Calculated properties

Formula; Symmetry; Functional; Remark; Ratio of the lattice thermal conductivity in r2SCAN+U at 300 K in the best direction to that in the worst; Lattice thermal conductivity in r2SCAN+U at 300 K in the worst direction [W/(m K)]; Mean lattice thermal conductivity at 300 K by the Boltzmann equation in r2SCAN+U [W/(m K)]
CaFeO2; P-421m; Boltzmann equation in r²SCAN+U; without scattering by spins; 1.61; 6.17; 8.68
Fe2O(PO4); C2/c; Boltzmann equation in r²SCAN+U; without scattering by spins; 1.45; 3.37; 4.28
γ-Fe2WO6; -; Boltzmann equation in r²SCAN+U; without scattering by spins; 1.77; 3.51; 4.86
calcium copper selenite (CaCu(SeO3)2); No. 15; Boltzmann equation in r²SCAN+U; without scattering by spins; 2.11; 2.21; 3.45